Computed values

Within scalar-relativistic r2SCAN, the isolated neutral Li–Ti diatomic system (unrestricted formalism, lowest electronic state obtained) is found to have a net number of unpaired spins at a separation of 0.3 Å of 1, a net number of unpaired spins at a separation of 0.35 Å of 1, a net number of unpaired spins at a separation of 0.4 Å of 1, a net number of unpaired spins at a separation of 0.45 Å of 1, a net number of unpaired spins at a separation of 0.5 Å of 1 and a net number of unpaired spins at a separation of 0.6 Å of 1.
Within scalar-relativistic r2SCAN, the isolated neutral Os–Au diatomic system (unrestricted formalism, lowest electronic state obtained) is found to have a net number of unpaired spins at a separation of 1 Å of 3, a net number of unpaired spins at a separation of 1.1 Å of 3, a net number of unpaired spins at a separation of 1.2 Å of 3, a net number of unpaired spins at a separation of 1.3 Å of 1, a net number of unpaired spins at a separation of 1.4 Å of 1 and a net number of unpaired spins at a separation of 1.5 Å of 3.
Within scalar-relativistic PBE0, the isolated neutral In–Sn diatomic system (unrestricted formalism, lowest electronic state obtained) (remark: unlike r2SCAN's) is found to have a net number of unpaired spins at a separation of 0.5 Å of 3.
the isolated neutral O–Cl diatomic system (unrestricted formalism, lowest electronic state obtained) was studied in scalar-relativistic r2SCAN, where its net number of unpaired spins at a separation of 1.4 Å equals 1.
the isolated neutral F–Sc diatomic system (unrestricted formalism, lowest electronic state obtained) was studied in scalar-relativistic MP2 (remark: unlike r2SCAN's), where its net number of unpaired spins at a separation of 0.4 Å equals 0.00, its net number of unpaired spins at a separation of 0.9 Å equals 0.00 and its net number of unpaired spins at a separation of 1 Å equals 0.00.
Within scalar-relativistic CCSD(T), the isolated neutral He–Cr diatomic system (unrestricted formalism, lowest electronic state obtained) (remark: unlike r2SCAN's) is found to have a net number of unpaired spins at a separation of 0.15 Å of 2, a net number of unpaired spins at a separation of 0.3 Å of 0.00, a net number of unpaired spins at a separation of 0.35 Å of 0.00, a net number of unpaired spins at a separation of 0.4 Å of 0.00, a net number of unpaired spins at a separation of 0.7 Å of 0.00 and a net number of unpaired spins at a separation of 1.3 Å of 4.
the isolated neutral Cr–Rh diatomic system (unrestricted formalism, lowest electronic state obtained) was studied in scalar-relativistic r2SCAN, where its net number of unpaired spins at a separation of 0.6 Å equals 3, its net number of unpaired spins at a separation of 0.7 Å equals 3, its net number of unpaired spins at a separation of 0.8 Å equals 3, its net number of unpaired spins at a separation of 0.9 Å equals 3, its net number of unpaired spins at a separation of 1 Å equals 3 and its net number of unpaired spins at a separation of 1.1 Å equals 3.
an isolated pair of neutral Cs and Hf atoms (lowest electronic state found, spin-unrestricted) was studied in scalar-relativistic CCSD(T) (remark: unlike r2SCAN's), where its net number of unpaired spins at a separation of 1.3 Å equals 1 and its net number of unpaired spins at a separation of 1.4 Å equals 3.
Within scalar-relativistic MP2, the isolated neutral Rb–Sn diatomic system (unrestricted formalism, lowest electronic state obtained) (remark: unlike r2SCAN's) is found to have a net number of unpaired spins at a separation of 0.7 Å of 1.
the isolated neutral Na–Zn diatomic system (unrestricted formalism, lowest electronic state obtained) was studied in scalar-relativistic r2SCAN, where its net number of unpaired spins at a separation of 2.8 Å equals 1.
the isolated neutral He–Fe diatomic system (unrestricted formalism, lowest electronic state obtained) was studied in scalar-relativistic r2SCAN, where its net number of unpaired spins at a separation of 1.5 Å equals 4, its net number of unpaired spins at a separation of 1.6 Å equals 4, its net number of unpaired spins at a separation of 1.8 Å equals 4, its net number of unpaired spins at a separation of 2 Å equals 4, its net number of unpaired spins at a separation of 2.2 Å equals 4 and its net number of unpaired spins at a separation of 2.4 Å equals 4.
Within scalar-relativistic r2SCAN, the isolated neutral Sr–Re diatomic system (unrestricted formalism, lowest electronic state obtained) is found to have a net number of unpaired spins at a separation of 1.4 Å of 1, a net number of unpaired spins at a separation of 1.5 Å of 1, a net number of unpaired spins at a separation of 1.6 Å of 1, a net number of unpaired spins at a separation of 1.8 Å of 1, a net number of unpaired spins at a separation of 2 Å of 3 and a net number of unpaired spins at a separation of 2.2 Å of 3.
the isolated neutral N–Rb diatomic system (unrestricted formalism, lowest electronic state obtained) was studied in scalar-relativistic CCSD(T) (remark: unlike r2SCAN's), where its net number of unpaired spins at a separation of 1.8 Å equals 0.00.
Within scalar-relativistic r2SCAN, the isolated neutral F–Cs diatomic system (unrestricted formalism, lowest electronic state obtained) is found to have a net number of unpaired spins at a separation of 0.2 Å of 2, a net number of unpaired spins at a separation of 0.25 Å of 2, a net number of unpaired spins at a separation of 0.3 Å of 2, a net number of unpaired spins at a separation of 0.35 Å of 2, a net number of unpaired spins at a separation of 0.4 Å of 2 and a net number of unpaired spins at a separation of 0.45 Å of 2.
the isolated neutral Ag–I diatomic system (unrestricted formalism, lowest electronic state obtained) was studied in scalar-relativistic Hartree-Fock (remark: unlike r2SCAN's), where its net number of unpaired spins at a separation of 0.4 Å equals 2, its net number of unpaired spins at a separation of 0.6 Å equals 4, its net number of unpaired spins at a separation of 0.7 Å equals 2 and its net number of unpaired spins at a separation of 0.9 Å equals 2.
Within scalar-relativistic r2SCAN, the isolated neutral S–Mo diatomic system (unrestricted formalism, lowest electronic state obtained) (remark: spin-contaminated, so the true ground state's may differ) is found to have a net number of unpaired spins at a separation of 1.4 Å of 0.00, a net number of unpaired spins at a separation of 1.5 Å of 0.00 and a net number of unpaired spins at a separation of 1.6 Å of 0.00.
Within scalar-relativistic r2SCAN, an isolated pair of neutral Na and Ga atoms (lowest electronic state found, spin-unrestricted) is found to have a net number of unpaired spins at a separation of 1 Å of 2, a net number of unpaired spins at a separation of 1.1 Å of 2, a net number of unpaired spins at a separation of 1.2 Å of 2, a net number of unpaired spins at a separation of 1.3 Å of 2, a net number of unpaired spins at a separation of 1.4 Å of 2 and a net number of unpaired spins at a separation of 1.5 Å of 2.
the isolated neutral K–Se diatomic system (unrestricted formalism, lowest electronic state obtained) was studied in scalar-relativistic r2SCAN, where its net number of unpaired spins at a separation of 1.1 Å equals 1, its net number of unpaired spins at a separation of 1.2 Å equals 1, its net number of unpaired spins at a separation of 1.3 Å equals 1, its net number of unpaired spins at a separation of 1.4 Å equals 1, its net number of unpaired spins at a separation of 1.5 Å equals 1 and its net number of unpaired spins at a separation of 1.6 Å equals 1.
Within scalar-relativistic Hartree-Fock, the isolated neutral O–Os diatomic system (unrestricted formalism, lowest electronic state obtained) (remark: unlike r2SCAN's) is found to have a net number of unpaired spins at a separation of 0.7 Å of 2 and a net number of unpaired spins at a separation of 1.5 Å of 4.
the isolated neutral Pd–Re diatomic system (unrestricted formalism, lowest electronic state obtained) was studied in scalar-relativistic LDA (remark: unlike r2SCAN's), where its net number of unpaired spins at a separation of 0.7 Å equals 3 and its net number of unpaired spins at a separation of 1.6 Å equals 1.
the isolated neutral Cl–Pt diatomic system (unrestricted formalism, lowest electronic state obtained) was studied in scalar-relativistic r2SCAN, where its net number of unpaired spins at a separation of 0.7 Å equals 1, its net number of unpaired spins at a separation of 0.8 Å equals 1, its net number of unpaired spins at a separation of 0.9 Å equals 1, its net number of unpaired spins at a separation of 1 Å equals 1, its net number of unpaired spins at a separation of 1.1 Å equals 1 and its net number of unpaired spins at a separation of 1.2 Å equals 1.
Within scalar-relativistic r2SCAN, the isolated neutral Cu–Cs diatomic system (unrestricted formalism, lowest electronic state obtained) is found to have a net number of unpaired spins at a separation of 1.5 Å of 0.00, a net number of unpaired spins at a separation of 1.6 Å of 0.00, a net number of unpaired spins at a separation of 1.8 Å of 0.00, a net number of unpaired spins at a separation of 2 Å of 0.00, a net number of unpaired spins at a separation of 2.2 Å of 0.00 and a net number of unpaired spins at a separation of 2.4 Å of 0.00.
the isolated neutral K–V diatomic system (unrestricted formalism, lowest electronic state obtained) was studied in scalar-relativistic LDA (remark: unlike r2SCAN's), where its net number of unpaired spins at a separation of 0.7 Å equals 2, its net number of unpaired spins at a separation of 2 Å equals 4 and its net number of unpaired spins at a separation of 2.2 Å equals 4.
the isolated neutral Mg–V diatomic system (unrestricted formalism, lowest electronic state obtained) was studied in scalar-relativistic r2SCAN, where its net number of unpaired spins at a separation of 1 Å equals 5, its net number of unpaired spins at a separation of 1.1 Å equals 5, its net number of unpaired spins at a separation of 1.2 Å equals 5, its net number of unpaired spins at a separation of 1.3 Å equals 5, its net number of unpaired spins at a separation of 1.4 Å equals 5 and its net number of unpaired spins at a separation of 2.2 Å equals 5.
the isolated neutral Cr–Lu diatomic system (unrestricted formalism, lowest electronic state obtained) was studied in scalar-relativistic r2SCAN, where its net number of unpaired spins at a separation of 1.3 Å equals 1, its net number of unpaired spins at a separation of 1.4 Å equals 1, its net number of unpaired spins at a separation of 1.5 Å equals 3, its net number of unpaired spins at a separation of 1.6 Å equals 3 and its net number of unpaired spins at a separation of 1.8 Å equals 3.
Within scalar-relativistic PBE0, the isolated neutral Cr–Br diatomic system (unrestricted formalism, lowest electronic state obtained) (remark: unlike r2SCAN's) is found to have a net number of unpaired spins at a separation of 1.2 Å of 3 and a net number of unpaired spins at a separation of 1.3 Å of 3.
the isolated neutral P–Re diatomic system (unrestricted formalism, lowest electronic state obtained) was studied in scalar-relativistic PBE0 (remark: unlike r2SCAN's), where its net number of unpaired spins at a separation of 1.4 Å equals 2, its net number of unpaired spins at a separation of 1.5 Å equals 2, its net number of unpaired spins at a separation of 1.6 Å equals 2 and its net number of unpaired spins at a separation of 1.8 Å equals 2.
a pair of neutral Hg atoms in vacuum (unrestricted formalism, lowest electronic state obtained) was studied in scalar-relativistic PBE0 (remark: unlike r2SCAN's), where its net number of unpaired spins at a separation of 0.5 Å equals 2.
the isolated neutral V–In diatomic system (unrestricted formalism, lowest electronic state obtained) was studied in scalar-relativistic r2SCAN (remark: spin-contaminated, so the true ground state's may differ), where its net number of unpaired spins at a separation of 1.3 Å equals 4, its net number of unpaired spins at a separation of 1.4 Å equals 4, its net number of unpaired spins at a separation of 1.5 Å equals 4 and its net number of unpaired spins at a separation of 1.6 Å equals 4.
Within scalar-relativistic r2SCAN, an isolated pair of neutral Cu and Nb atoms (lowest electronic state found, spin-unrestricted) is found to have a net number of unpaired spins at a separation of 1.3 Å of 4, a net number of unpaired spins at a separation of 1.4 Å of 4, a net number of unpaired spins at a separation of 1.5 Å of 4, a net number of unpaired spins at a separation of 1.6 Å of 4, a net number of unpaired spins at a separation of 1.8 Å of 4 and a net number of unpaired spins at a separation of 2 Å of 4.
Within scalar-relativistic ωB97M-V, the isolated neutral Sc–Pb diatomic system (unrestricted formalism, lowest electronic state obtained) (remark: unlike r2SCAN's) is found to have a net number of unpaired spins at a separation of 0.45 Å of 1, a net number of unpaired spins at a separation of 2.4 Å of 3 and a net number of unpaired spins at a separation of 2.6 Å of 3.
Within scalar-relativistic r2SCAN, the isolated neutral Tc–Cs diatomic system (unrestricted formalism, lowest electronic state obtained) is found to have a net number of unpaired spins at a separation of 1.5 Å of 2, a net number of unpaired spins at a separation of 1.6 Å of 2, a net number of unpaired spins at a separation of 2.4 Å of 4 and a net number of unpaired spins at a separation of 2.6 Å of 4.